Simulation summary

compound	system	method	remark	zinc-67 quadrupolar coupling C_Q [MHz]
amorphous InGaZnO<sub>4</sub>	Zn atom (bonded to 4 O; 3.56 Å from the defect) at interstitial H (charge -1; as a hydroxyl; nearest metals Ga at 2.5 Å, Zn at 2.7 Å, In at 3.0 Å, In at 3.2 Å and Zn at 3.6 Å)	HSE06 on r2SCAN geometries	such values missed their lab check; a learned potential made the glass; metals trap two of the electrons, and in HSE06 such forms are almost never as stable as charge +1; includes a lasting rearrangement of the glass	36.6